Simulation summary

Within HSE06 on r2SCAN+rVV10 geometries, a polar o-phase (Pca21) HfO2 (011) film with 8 layers of metal ions and vacuum on both sides (polar axis along c, under -3% biaxial strain, 1 OH⁻ adsorbed on the positive surface and 1 H⁺ on the negative surface per 35 Å² cell) (remark: not checked against measurements; it may have no barrier to the lower form; sensitive to the arrangement of H; only metastable) is found to have a vacuum level at the polarization's positive face minus that at its negative face of 0.82 eV and a change in ionisation energy from the bare film (from the bulk band edge, mean of both faces) of -0.50 eV.

Within LDA on r2SCAN+rVV10 geometries, a polar o-phase (Pca21) ZrO2 (011) film with 8 layers of metal ions and vacuum on both sides (polar axis along c, under +1.5% biaxial strain, 1 OH⁻ adsorbed on the positive surface and 1 H⁺ on the negative surface per 39 Å² cell) (remark: not checked against measurements; sensitive to the arrangement of H) is found to have a vacuum level at the polarization's positive face minus that at its negative face of 1.20 eV.

a free-standing (111) film of 5 cation layers cut from polar orthorhombic (Pca21) Hf0.5Zr0.5O2 (polar axis c, Hf and Zr in alternate planes, at -1.5% biaxial strain, with 1 × (OH⁻ added on the positive face and H⁺ added on the negative face) per 44 Å² cell) was studied in PBEsol on r2SCAN+rVV10 geometries (remark: not checked against measurements; sensitive to the arrangement of H), where its vacuum level at the polarization's positive face minus that at its negative face equals 0.38 eV.